First-principles data

Formula  Space group  Case  Theory  Remark  Magnetic moment per atom [μB per atom]
Ba2MnCrO6  P4/mmm, no. 123  -  AM05+U  not the ground state  0.50
CaFeCO2  P4/mmm  on the lattice of SrFeCO2  rev-vdW-DF2  -  0.34